Calculations on In2Al2AsSb3 in Pmm2 with PBE yield a V/N of 31.4 Å^3/atom.
Calculations on HfZrN in Cmmm (uniaxial strain ε = +1% along [010]) with r²SCAN yield a V/N of 15.8 Å^3/atom.
Calculations on Sr2HfSnS6 in P-3m1 (at 4.5 GPa) with PET-OMat-S (machine-learned potential) yield a V/N of 22.8 Å^3/atom.
Calculations on HfTiO4 in I-4m2 (+1% uniaxial strain along [001]) with RPBE yield a V/N of 13.4 Å^3/atom.